First-principles data

Task: estimate the r²SCAN+rVV10 result for W2MnCr3 (Amm2).
Answer: formation energy 0.27 eV atom⁻¹

Q: What does r2SCAN meta-GGA give for SrMg2ZnGa (I4mm)?
A: The formation energy is -0.28 eV atom⁻¹.

Task: estimate the r2SCAN meta-GGA result for ZrAg2Ga (I4/mmm).
Answer: formation energy -0.12 eV atom⁻¹

Task: estimate the r2SCAN meta-GGA result for Ba2CuO2F2 (I4/mmm).
Answer: formation energy -2.84 eV atom⁻¹

Q: What does MACE-MPA-0 (machine-learned potential) give for AgGaSi5 (P4/mmm)?
A: The formation energy is 0.45 eV atom⁻¹.

Q: What does vdW-DF-cx give for AgCd2GaSe4 (I-42m) (remark: doubtful: it includes the strain energy of another functional's geometry)?
A: The formation energy is -0.45 eV atom⁻¹.

Task: estimate the DFT-LDA result for Co4NiAu (P4/mmm) (remark: doubtful: it includes the strain energy of another functional's geometry).
Answer: formation energy 0.15 eV atom⁻¹

Q: What does DFT (PBEsol) give for Pt2Ni2Cu3Ru (Fmmm)?
A: The formation energy is 0.03 eV atom⁻¹.